{"formula": "SiO2(101) (α-cristobalite, 4.9 single silanols/nm²)", "case": "band of the Si-O stretch of OH bonded to Si (mixed with the motion of the slab's own bonds; bend of OH bonded to Si; the higher in wavenumber of 2 such; 5 modes per cell) at the reacting site after the step O-H* + HfCp2Cl2 → O-Hf(C5H5)2Cl* + HCl, 1.6 nm² cell", "xc": "r2SCAN+rVV10", "remark": "such values missed their lab check in r2SCAN+rVV10; the product may have lower forms", "lower end of the band's harmonic frequency range [1/cm]": 943, "maximum harmonic wavenumber among the band's modes [1/cm]": 976, "vibrational wavenumber (harmonic, probing field normal to the surface) [1/cm]": 956, "infrared absorption wavenumber (harmonic approx., in-plane field) [1/cm]": 963}
{"formula": "bare Ir(111)", "case": "band of the antisymmetric C-H stretch of CH3 bonded to N (the 3rd highest in wavenumber of 3 such; 3 modes per cell) at the reacting site after the step Hf(NMe2)4 → Hf(NMe2)3* + NMe2*, 1.0 nm² cell", "xc": "r2SCAN+rVV10", "remark": "such values missed their lab check in r2SCAN+rVV10; the product may have lower forms", "lower end of the band's harmonic frequency range [1/cm]": 2947, "maximum harmonic wavenumber among the band's modes [1/cm]": 2981}